First-principles data

| Formula | Symmetry | System | Method | Work function [eV] | measured |
|---|---|---|---|---|---|
| hexagonal ReOs3Ir3 | #176 | (21-30) slab | r²SCAN | 5.22 | - |
| tetragonal MgPd5Te | #123 | (001) slab | GGA-PBEsol | 4.88 | - |
| tetragonal Mn2FeRh4Sb | #123 | (001) slab | r²SCAN | 4.25 | - |
| Ba2Cu3Ag14 | R-3m | (01-12) surface | r²SCAN | 3.70 | - |
| triclinic Ni3Nb7O20 | #2 | (001) slab | r²SCAN | 4.15 | - |
| tetragonal ScHfN2 | #129 | (001) slab | r²SCAN | 1.75 | - |
| tetragonal NdCuBi2 | #129 | (102) slab | r2SCAN+rVV10 | 3.92 | - |
| monoclinic KTaW2Te3 | #11 | (20-1) slab | r2SCAN+rVV10 | 4.48 | - |
| orthorhombic ZrGa2 | #65 | (100) slab | r²SCAN | 3.91 | - |
| hexagonal Ni2TaSi | #194 | (11-23) slab, no spin | GGA-PBEsol | 4.41 | - |
| orthorhombic CuPS | #62 | (010) slab | r²SCAN | 5.28 | - |
| orthorhombic HfNiCu2 | #59 | (001) slab, no spin | r²SCAN | 4.51 | - |
| rhombohedral Nb6Tc7Al | #148 | (3-1-21) slab | r²SCAN | 4.04 | - |
| orthorhombic VMo2N5 | #63 | (011) slab | r2SCAN+rVV10 | 5.21 | - |
| orthorhombic YThSi2 | #63 | (131) slab | r²SCAN | 3.53 | - |
| Cu6As | P63/m | (12-30) surface | r²SCAN | 4.69 | - |
| tetragonal TiAl2Ge | #119 | (110) slab | LDA | 4.18 | - |
| tetragonal Zr2VAl3 | #123 | (111) slab | r²SCAN | 3.77 | - |
| tetragonal NaCoGa6 | #123 | (101) slab, no spin | r²SCAN | 3.61 | - |
| bcc Cs | - | (310) slab | r2SCAN+rVV10 | 2.00 | Cs (Im-3m): work function = 1.9 eV (value at 0 K) |
| hexagonal ThCo | #194 | (10-12) slab, no spin | r2SCAN+rVV10 | 3.47 | - |
| cubic Mo6ZnP | #200 | (211) slab | r²SCAN | 4.17 | - |
| tetragonal Mn4ScN5 | #87 | (001) slab | r²SCAN | 3.57 | - |
| LaNiPb3 | Cmmm | (131) surface, no spin | r²SCAN | 3.70 | - |
| orthorhombic CsRh3O6 | #63 | (001) slab | r²SCAN | 2.62 | - |
| orthorhombic Zr3NiN | #63 | (011) slab, no spin | r²SCAN | 3.55 | - |
| tetragonal Th2Ni2Bi | #127 | (201) slab, no spin | r²SCAN | 3.32 | - |
| Mn3Co4Si | I4/mmm | (114) surface | r²SCAN | 4.50 | - |
| rhombohedral La2Mn2Ni15 | #166 | (01-12) slab | r²SCAN | 3.68 | - |
| TaCoSi | Pnma | (112) surface, no spin | r²SCAN | 4.63 | - |
| hexagonal Ni2Sn | #194 | (11-24) slab, no spin | r²SCAN | 4.50 | - |
| ZrTaRu2 | Fm-3m | (111) surface | r²SCAN | 3.09 | - |